DFT results

compound	symmetry	system	method	remark	result
trirutile-type MgO6Ta2	-	Zr-on-Ta substitution, 1-in-8 replacement	r2SCAN	-	a-axis lattice constant 4.741 Å; cell parameter along the c axis 9.254 Å; doped-site bond distance d_avg, averaged over the 6 nearest neighbours 2.084 Å; volumetric strain based on volume per atom 1.397 %
Br3K2Tl(100) surface	Immm, No. 71	9.3 Å thick layer	HSE06	-	ionization potential (IP) 5.71 eV
Al5CuTi	R3m, No. 160	Zn-on-Al substitution (site 4 of 5), 1-in-20 replacement	r²SCAN+D3(BJ)-ATM	-	density of states N(E) averaged over approximately EF ± 0.4 eV 0.544 states/eV per atom
Mo3Sb2V3	R32, No. 155	-	HSE06	-	calculated bandgap 0.00 eV
Hf5Te4	I4/m, No. 87	S-on-Te substitution, 1-in-12 replacement	PBEsol	-	density of states N(E) averaged over approximately EF ± 0.4 eV 0.546 states/eV per atom
Ag4CuZn5(110) surface	P4/mmm, No. 123	4.2 Å thick layer	r2SCAN	-	mean nearest-neighbour distance 2.611 Å; film thickness measured between the outermost atomic centers 2.808 Å; minimum atomic pair distance r_min 2.519 Å
KO3Ru(010) surface	P2_1/c, No. 14	8.2 Å thick layer	PBEsol	-	surface formation energy 0.47 J/m2
Se8SnTaZr2	-	neutral Ta on the Zr site (site 1 of 2) in a sheet, simulation box of 36 atoms	PBEsol	-	density of states N(E) averaged over approximately EF ± 0.4 eV 0.283 states/eV per atom
YCu2Ga2	I4/mmm	neutral Y vacancy, 25-atom cell, from the pure elements	HSE06	doubtful: it includes the strain energy of another functional's geometry	formation energy 4.52 eV
In5P2As3	I-4m2	(100) surface, 6.4 Å film	LDA	-	electron affinity (EA) 4.76 eV
NbS8Zr3	R-3m, No. 166	neutral S interstitial, simulation box of 24 atoms	LDA	-	density of states N(E) averaged over approximately EF ± 0.4 eV 0.363 states/eV per atom
Cu3Zn	C2/m, No. 12	-	r²SCAN+D3(BJ)-ATM	-	density of states N(E) averaged over approximately EF ± 0.4 eV 0.256 states/eV per atom
BaNbAs	P4/nmm	neutral As vacancy, 48-atom cell, from the pure elements	r2SCAN	-	formation energy 4.74 eV
Sc5Si2Te2	-	film, in (001) orientation,, ~11 Å thick, indexed on the ordered crystal's axes, outermost Sc replaced by Ga	HSE06	-	density of states N(E) averaged over approximately EF ± 0.2 eV 0.547 states/eV per atom
In6Ni	P4/mmm, No. 123	Cd-on-In substitution (site 3 of 3), 1-in-24 replacement	HSE06	-	density of states N(E) averaged over approximately EF ± 0.4 eV 0.407 states/eV per atom
C6Hf2Ta3V	P3m1, No. 156	neutral C vacancy (site 2 of 6), 48-site supercell, all Δμ = 0 relative to the elemental phases	TM	doubtful: it includes the strain energy of another functional's geometry	formation energy 1.33 eV
Al3Zn(110) surface	P4/mmm, No. 123	4.0 Å thick layer	HSE06	doubtful: it includes the strain energy of another functional's geometry	surface formation energy 1.03 J/m2
AgGa2Se4	I-4, No. 82	Al-on-Ga substitution (site 1 of 2), 1-in-10 replacement	vdW-DF3-opt2	-	density of states N(E) averaged over approximately EF ± 0.4 eV 0.632 states/eV per atom
La3O3Se	R-3, No. 148	N-on-O substitution, 4.17% N-doped	r2SCAN	-	total spin magnetic moment of the cell 1 μ_B; largest local magnetic moment (spin contribution) 0.030 μ_B
Co4NbP4Ta3	Pm, No. 6	-	SevenNet-l3i5 (machine-learned potential)	-	transverse sound velocity vt of the polycrystalline aggregate 2.704 km s⁻¹; θD from elastic constants 387.1 K
Ba4CuMnSi6	Fmm2, No. 42	-	LDA	not the ground state	density of states N(E) averaged over approximately EF ± 0.4 eV 0.575 states/eV per atom; spin polarisation near the Fermi level -23.89 %; largest local magnetic moment (spin contribution) 3.329 μ_B
Bi3InS6	Cmc2_1, No. 36	Se-on-S substitution (site 1 of 4), 1-in-24 replacement	r²SCAN+D3(BJ)	doubtful: it includes the strain energy of another functional's geometry	ΔE_sub 0.29 eV
As5HfLa4	I4, No. 79	Sn-on-As substitution (next to 2 Hf and 4 La), 1-in-15 replacement	HSE06	-	ΔE_sub 2.07 eV
ZrTi3Se8	R-3m	-	LDA	-	density of states N(E) averaged over approximately EF ± 0.4 eV 0.316 states/eV per atom
RbNdS2	R-3m	(11-20) surface, 4.1 Å film	HSE06	-	electron affinity (EA) 1.72 eV
Zr2AuC	Cmcm	-	PET-OMat-S (machine-learned potential)	-	V/N 16.8 Å^3/atom
LaAgSi	Cmcm	-	r²SCAN+D3(BJ)+SOC	-	density of states N(E) averaged over approximately EF ± 0.4 eV 0.388 states/eV per atom
Au3GaLa2Zn4	P-4m2, No. 115	neutral Au on the La site, simulation box of 30 atoms	r2SCAN	-	mean radial shift ⟨Δr⟩ of the defect's first neighbours (negative if inward) 0.011 Å; largest host-atom relaxation distance 0.323 Å
GaIn2Se2Te	-	ultrathin sheet	r2SCAN	doubtful	electron affinity (EA) 3.97 eV
cubic BaO3Zr	-	Na-on-Zr substitution, 1-in-8 replacement	PBEsol	doubtful: the moment doesn't fit the electron count, so bands are partly filled on this k-mesh	total spin magnetic moment of the cell 2.398 μ_B; largest local magnetic moment (spin contribution) 0.318 μ_B
Lu4SSeTe2	P2/m, No. 10	-	HSE06	-	V/N 24.1 Å^3/atom
In3PdPt12	P4/mmm, No. 123	-	r²SCAN+SOC	-	density of states N(E) averaged over approximately EF ± 0.4 eV 0.779 states/eV per atom